Simulation summary

PW91 predicts that Ni3B in R-3c (remark: without LO-TO splitting) has a highest zone-center phonon of 663 cm-1.
r²SCAN predicts that TiCo in Pm-3m (on the lattice of CoAl) (remark: doubtful; without LO-TO splitting) has a highest zone-center phonon of 318 cm-1.
PET-OMat-S (machine-learned potential) gives FeCo2Ni in P4mm (remark: without LO-TO splitting) a highest zone-center phonon of 275 cm-1.
PBEsol predicts that hexagonal close-packed Ti (+2.25% uniaxial strain along [0001], other dimensions held) (remark: without LO-TO splitting) has a highest zone-center phonon of 168 cm-1.
SevenNet-l3i5 (machine-learned potential) predicts that Cs4AgF5 in C2/m (remark: without LO-TO splitting) has a highest zone-center phonon of 421 cm-1.
PBE gives ordered Ba0.5Ca0.5Si2 in P-3m1 (remark: without LO-TO splitting) a highest zone-center phonon of 410 cm-1.
PET-OMAD-S (machine-learned potential) gives InSc2Y3N6 in P3m1 (remark: without LO-TO splitting) a highest zone-center phonon of 598 cm-1.
PET-OMat-S (machine-learned potential) gives A15 Ta3Si in Pm-3n (remark: without LO-TO splitting) a highest zone-center phonon of 248 cm-1.